DFT results

When Sn$_{3}$Ge$_{3}$N$_{8}$ (space group #6) is calculated with HSE06@PBE, the computed band gap is 2.05 eV.
When rutile-type vanadium(II) fluoride (biaxial ε$_{∥}$ = -0.5%, (001) plane) is calculated with r²SCAN0, the computed band gap is 4.29 eV.
We ran GGA-PBEsol on Ag3NO4 (space group P-43n) and found that its computed band gap is 0.00 eV.
When HfTi$_{2}$IrSi$_{4}$ (space group #6) (biaxial ε$_{∥}$ = -1.2%, (001) plane) is calculated with r²SCAN, the computed band gap is 0.00 eV.